DFT results

A loss peak (mostly the O-H stretch of hydrogen-bonded OH bonded to Si; the higher in wavenumber of 2 such) in the infrared difference spectrum (after less before, reacting groups only, field normal to the surface, 20 cm-1 line width) of the step Hf-O-H* + SiCl4 → Hf-O-SiCl3* + HCl (earlier: HfCl4 binds at O-H and loses Cl as HCl, then H2O replaces the grafted group's Cl with OH, releasing HCl (three times)) on α-cristobalite SiO2(101) with 4.9 single silanols per nm² (1.6 nm² cell) was studied in r2SCAN+rVV10 (remark: such values missed their lab check in r2SCAN+rVV10; the product may have lower forms), where its vibrational frequency in the harmonic approximation equals 3359 cm-1.
The reaction Al-O + H2O → Al-OH + H-O of one molecule with one Al-O bond in non-crystalline Al₂SiO₅ (mean over 3 typical bonds) was studied in PBE0-D3(BJ) on r2SCAN+rVV10 geometries (remark: barely checked against measurements; a learned potential made the glass; probably about 0.2 eV too low, to judge by coupled cluster on molecules; the search is unsure in glasses with a metal; at some sites the attacked bond doesn't fully break), where its E(TS) − E(free molecule) − E(empty glass) equals 1.73 eV.
a Pca2_1 ZrO₂ (100) slab in vacuum (6 cation layers) (polar axis c, with 1 × (O replaced by NH) on each face per 26 Å² cell) was studied in r2SCAN on r2SCAN+rVV10 geometries (remark: not checked against measurements), where its surface energy γ (mean of both faces, relative to the crystal and free NH3 and H2O at 0 K) equals 2.21 J m-2, its energy with respect to the bulk monoclinic (P21/c) phase and isolated NH₃ and H₂O molecules at 0 K equals 641.8 meV per cation, its bulk energy difference ΔE, parent phase minus monoclinic (P21/c) phase equals 50.0 meV per cation and its reaction energy relative to the bare film per O replaced by NH, with NH₃ consumed and H₂O released (negative if favorable) equals 1.133 eV.
Within r2SCAN-D4//ωB97X-D3(BJ), the reactant complex of the gas-phase ligand exchange Cu(Me-amd) + SiH3N(CH3)2 → Cu(N(CH3)2) + SiH3N(C(CH3)(NCH3))(CH3) (singlet; Me-amd: N,N'-dimethylacetamidinate) (remark: not checked against measurements) is found to have a 298 K enthalpy referenced to the isolated reactants of -139.5 kJ mol⁻¹.
Within ωB97X-D3(BJ), the reactant-side complex (gas-phase protolysis, TaBr₅ + N₂H₄ → Ta(NH₂NH)Br₄ + HBr) (singlet) is found to have a r_Ta–Br (bond cleaved in the reaction) of 2.48 angstrom, a MBO(Ta–Br) for the bond broken during the reaction of 1.09, a r_H–N (bond cleaved in the reaction) of 1.02 angstrom, a MBO(H–N) for the bond broken during the reaction of 0.98, a Ta–N separation for the bond created by the reaction of 2.34 angstrom and a tantalum-nitrogen bond order from Mayer analysis for the bond that the reaction forms of 0.55.
CH₃CH₂CH₂C(ads) → CH₃CH₂CHC(ads) + H(ads) on the Ru(0001) surface was studied in rev-vdW-DF2 (remark: not checked against measurements), where its surface reaction energy ΔE, each adsorbate in its own cell equals -0.26 eV.
Within r2SCAN + T-matrix and Boltzmann transport, a sulfur substitutional (S_Si) in diamond cubic Si (charge +2, no free-carrier scattering, 1e20 defects/cm³) (remark: this method missed its lab check on dopants that give free carriers) is found to have a κ_L at 200 K of 204 W/(m K), a κ_L at 400 K of 91.2 W/(m K) and a κ_L at 600 K of 59.2 W/(m K).
the gas-phase electron-impact dissociative ionization ScH₂(OH) + e⁻ → H⁺ + ScH(OH) + 2e⁻ was studied in PBE0-D3(BJ)//ωB97X-D3(BJ) (remark: not checked against measurements), where its thermochemical threshold E_th(0 K) equals 16.55 eV.
Within harmonic transition-state theory on optB88-vdW//rev-vdW-DF2, the decomposition of surface-bound Ti(CH₃)Cl₃ to surface-bound TiCl₃ and CH₃ on silicon-terminated C54-TiSi₂(111) (remark: the same calculation in rev-vdW-DF2 missed its lab check on barriers; the surface itself rearranges) is found to have a log10(k_f/s⁻¹) at 200 °C of 10.3, a log10(k_f/s⁻¹) at 300 °C of 10.7, a log10(k_f/s⁻¹) at 400 °C of 11.0, a 300 °C reverse rate constant per site at unit coverages, log10(k/s⁻¹) of 7.4 and a log10 of the reactive sticking coefficient at 300 °C of 0.0.
Within HSE06, Mg₅In₂ in Ibam, orthorhombic (r2SCAN structure, axes c < a < b) is found to have an average carrier speed at the Fermi level of 9.61 ×10⁵ m/s.
the reaction CoO(OH)(g) + e⁻ → CoO(g) + OH⁺(g) + 2e⁻ was studied in ωB97M-V//ωB97X-D3(BJ) (remark: not checked against measurements), where its thermochemical threshold E_th(0 K) equals 16.78 eV.
Within r2SCAN-D4/SMD//B3LYP-D4, the aqueous cleavage of the Si-C bond of Si(OH)3-CH2OH (a cluster model of a low-k film, as made or after a plasma) by HF (3 further explicit waters, etchant at 1 mol/L, associative path) (remark: this method missed its lab check) is found to have a Gibbs free energy of association of the separated reactants into the reactant complex at 25 °C of 7.8 kJ mol⁻¹, a Gibbs free energy of the first transition state (Si-F bond formation and 3 H transfers) relative to the separated reactants at 25 °C of 49.9 kJ mol⁻¹, a relative Gibbs energy of the intermediate adduct (25 °C, separated reactants taken as zero) of 14.2 kJ mol⁻¹, a ΔG‡ of TS2 for Si–C cleavage with 4 H transfers at 25 °C, measured from the separated reactants of 131.5 kJ mol⁻¹ and a G(product complex) − G(separated reactants) at 25 °C of -122.8 kJ mol⁻¹.
Within LC-ωPBE-D3(BJ)/SMD//B3LYP-D4, Si-Si bond cleavage in Si(OH)₂F-SiH₃ (a cluster model of silicon) by OH⁻ in aqueous solution (3 further explicit waters, etchant at 1 mol/L, associative path) (remark: this method missed its lab check; the change with temperature is unreliable) is found to have a log10 k (Eyring, per bond, k in s⁻¹, 80 °C, 1 M etchant) of 5.5.
Within PBEsol, NaCl-type AlN with 12.5% Mg and 4.17% Mo substitution on the cation sublattice (stress-free, one quasi-random Al40Mg6Mo2N48 cell) (remark: not checked against measurements) is found to have a lattice parameter a of 4.096 angstrom.
Within harmonic transition-state theory on optB88-vdW//rev-vdW-DF2, the reaction CH2NH2* → CH2* + NH2* on Si-terminated IrSi(011) (axes b < a < c) (remark: the same calculation in rev-vdW-DF2 missed its lab check on barriers) is found to have a log10(k_f/s⁻¹) at 200 °C of 7.3, a log10(k_f/s⁻¹) at 300 °C of 8.4, a log10(k_f/s⁻¹) at 400 °C of 9.2 and a 300 °C reverse rate constant per site at unit coverages, log10(k/s⁻¹) of 2.7.
Within ωB97X-D3(BJ), TS(RhCl(PF₃)₂ + CH₄ → RhH(CH₃)Cl(PF₃)₂, gas-phase oxidative addition) (singlet path) is found to have a d(C–H) of the breaking bond of 1.61 angstrom, a Mayer bond order of the breaking C–H bond of 0.26, a r(Rh–C) for the bond being formed of 2.11 angstrom, a Mayer bond order between the bond-forming Rh and C atoms of 0.80, a r(Rh–H) for the bond being formed of 1.54 angstrom and a Mayer bond order between the bond-forming Rh and H atoms of 0.73.
diffusion of Zn through the fcc Al lattice was studied in PBEsol (remark: the same calculation in r2SCAN missed its lab check), where its excess energy of Zn on a substitutional site over the most favorable Zn configuration there equals 0.00 eV and its relative stability of the Zn_Al–V_Al pair (energy above the most stable Zn state there) equals 0.73 eV.
An O atom (bonded to 1 In and 2 Ga; 2.73 Å from the defect) at an O vacancy (charge +2; the missing O was bonded to 3 In and 1 Ga; nearest metals Ga at 2.0 Å, In at 2.3 Å, In at 2.5 Å, In at 2.7 Å and In at 3.3 Å) in amorphous indium-gallium oxide (1:1 In:Ga) was studied in r2SCAN (remark: not checked against measurements; a learned potential made the glass; without the cell's charged background, about 0.2 eV higher per unit of positive charge; with the core hole its sign may differ), where its O 1s binding energy shift in the initial-state approximation, relative to the O mean in the pristine film equals 0.25 eV and its O 1s binding energy shift in the initial-state approximation, relative to the same atom without the defect equals 0.26 eV.
an isolated pair of neutral Ba and W atoms (lowest electronic state found, head-on collision, by centre-of-mass energy) was studied in scalar-relativistic CCSD(T) (remark: not checked against measurements; lacks spin-orbit coupling, which matters here; less sure, as one determinant describes the pair poorly), where its distance of closest approach at 1 eV equals 2.160 angstrom and its distance of closest approach at 3 eV equals 1.997 angstrom.
Within ωB97M-V/SMD//B3LYP-D4, the aqueous cleavage of the Ge-Ge bond of Ge(GeH3)(OH)2-GeH3 (a cluster model of germanium) by HF with HCl (3 further explicit waters, etchant at 1 mol/L, its parts already together, associative path) (remark: this method missed its lab check; ωB97M-V's barriers for Ge and SiGe are far above those from measured etch rates) is found to have an electronic part (gas phase) of the Gibbs activation barrier at 25 °C of 160.9 kJ mol⁻¹, a continuum solvation contribution to the Gibbs energy of activation at 25 °C of -29.4 kJ mol⁻¹, a ΔZPVE term in ΔG‡ (25 °C) of 1.2 kJ mol⁻¹, a ΔH_therm contribution to ΔG‡(25 °C) of -7.8 kJ mol⁻¹ and an entropic contribution (−TΔS‡) to the Gibbs free energy of activation at 25 °C of 14.5 kJ mol⁻¹.
Within transition-state theory on r2SCAN+rVV10, the reaction SiH3CH3(g) → SiH2CH3* + H* (dissociative adsorption) at neighbouring atoms of two dimers in one row (bare Ge and bare Ge) on bare germanium (001) wafer surface, 2×1 reconstructed (2.56 nm² cell) (remark: this method missed its lab check on barriers) is found to have a lg(r/s⁻¹) per free surface site, gas → TS, 1 Torr, 300 °C of 0.6, a lg(r/s⁻¹) per free surface site, gas → TS, 1 Torr, 400 °C of 0.8, a lg(r/s⁻¹) per free surface site, gas → TS, 1 Torr, 500 °C of 1.0, a lg(k/s⁻¹), adsorbed state → TS, at 300 °C of 7.1, a lg(k/s⁻¹), adsorbed state → TS, at 400 °C of 7.8 and a lg(k/s⁻¹), adsorbed state → TS, at 500 °C of 8.4.
an isolated pair of neutral Mg and Ru atoms (lowest electronic state found, relative to the separate atoms) was studied in scalar-relativistic MP2 (remark: not checked against measurements), where its pair potential V(r) at r = 1.3 Å equals 23.71 eV, its pair potential V(r) at r = 1.4 Å equals 15.60 eV, its pair potential V(r) at r = 1.5 Å equals 9.901 eV, its pair potential V(r) at r = 1.6 Å equals 6.204 eV, its pair potential V(r) at r = 1.8 Å equals 1.975 eV and its pair potential V(r) at r = 2.2 Å equals -0.429 eV.
An O atom (bonded to 2 Ga and 1 Zn; 3.23 Å from the defect) at interstitial H (charge -1; as a hydroxyl; nearest metals Ga at 2.3 Å, Ga at 2.5 Å, Zn at 2.8 Å, In at 2.9 Å and In at 3.0 Å) in amorphous InGaZnO4 was studied in r2SCAN (remark: such values missed their lab check; a learned potential made the glass; it may ionize in a larger cell; metals trap two of the electrons, and in HSE06 such forms are almost never as stable as charge +1; includes a lasting rearrangement of the glass), where its ¹⁷O quadrupole coupling constant (C_Q) equals -3.59 MHz and its asymmetry parameter η of the electric field gradient tensor equals 0.78.
La₂CCl in R-3m, rhombohedral (r2SCAN structure) was studied in r2SCAN + Boltzmann transport with a constant relaxation time (remark: this method missed its lab check on Hall coefficients for a constant mean free path; so anisotropic that a polycrystal's value can lie far from the mean), where its ordinary low-field Hall coefficient R_H for B ∥ a at 295 K (negative for electrons) equals -5.42 ×10⁻¹⁰ m³/C, its ordinary Hall coefficient R_0 in the low-field limit (T = 295 K, H ∥ c, negative for electrons) equals -4.39 ×10⁻¹⁰ m³/C and its direction-averaged ordinary low-field Hall coefficient R_H at 295 K (negative for electrons) equals -5.08 ×10⁻¹⁰ m³/C.